DFT results

crystal, symmetry, case, functional, remark, result
sinoite (disilicon dinitride oxide), -, "vacancy-mediated C diffusion on the N sublattice, path: the lowest for long-range travel along one line, charge 0", DFT (r2SCAN), a rival form or path lies close; not checked against measurements, migration barrier at a hydrostatic volume change of -1.5% 5.332 eV; migration barrier at a hydrostatic volume change of +1.5% 5.173 eV; migration barrier at -2% biaxial strain in the (001) plane 5.446 eV; migration barrier at -1% strain under uniaxial stress along [100] 5.323 eV; migration barrier at +1% strain under uniaxial stress along [100] 5.180 eV
reaction HfCp2(NH)Cl* → Hf(HCl)Cp2N* on Hf/N-terminated HfN(100), -, -, r2SCAN+rVV10//rev-vdW-DF2, "the same calculation in rev-vdW-DF2 missed its lab check; the barrier may be far too high, as the path may not begin at the reactant's lowest pose; the path's real top is probably higher; probably too high; only an estimate, as no saddle converged; a reactant or product has no intact minimum", activation barrier from the adsorbed reactant 4.05 eV
MgO, Fm-3m, "N on O's site next to interstitial H, charge +1, spin 1/2, about Cs symmetry, nucleus: O with 6 Mg at 2.10 to 2.12 Å, 2.96 Å from the atom with the most spin, mean of 2 alike", PBEsol on HSE06 geometries, -, isotropic ¹⁷O hyperfine coupling a -0.41 MHz; axial ¹⁷O hyperfine coupling b (A∥ = a + 2b) -3.32 MHz; quadrupole coupling eQVzz/h of ¹⁷O 0.36 MHz; net spin on the atom (in its Voronoi cell) 0.020 electrons
entrance-channel complex of the gas-phase Ti(NH2)3Cl + NH3 → Ti(NH2)4 + HCl protolysis, -, spin multiplicity 1, r2SCAN-D4//ωB97X-D3(BJ), not checked against measurements, enthalpy at 298 K relative to the separated reactants -36.8 kJ/mol
4-atom Nb cluster on α-SiO2(101) (cristobalite) with a surface F density of 4.9 nm⁻², -, "putative global minimum, unreacted with the surface", rev-vdW-DF2, the same calculation in r2SCAN+rVV10 missed its lab check; rests on an intact structure that is metastable against reacting with the surface; the program warned about an electronic state, binding energy per atom against free atoms (positive if bound) 4.24 eV
Mn segregated to the coincidence interface between Ir(111) and Ti(0001), -, "one solute per 1.02 nm² of interface, lattice-matched at 16:13 surface cells with a 13.9° twist, mismatch strain of 2.7% and 2.7% taken up by Ti", DFT (PBEsol), "not checked against measurements; an idealized interface, with no sites tried inside the Ti; the interface's composition is only metastable; a lower structure may exist", segregation energy from a substitutional site in bulk Ir (negative if bound) (most stable site) 0.02 eV
reaction Ni(iPr-dad)2* → Ni(CH3CH(CH3)NCHCHNC(CH3)CH3)(iPr-dad)* + H* on Ni/Si-terminated NiSi(111) precovered with 2.6 Si per nm², -, "1.54 nm² cell, iPr-dad: 1,4-diisopropyl-1,4-diazabutadiene", RPBE//rev-vdW-DF2, DFT didn't follow the whole path, energy of the transition state relative to the gas-phase reactant 1.33 eV
wurtzite zinc oxide, -, "Cu_Zn, overall spin moment 2 μB when the defect charge is +1, 1 μB when it is 0", HISS, -, mass-weighted displacement ΔQ between the charge states (+1/0) 1.64 amu^½ Å; largest displacement of an atom between the charge states (+1/0) 0.14 Å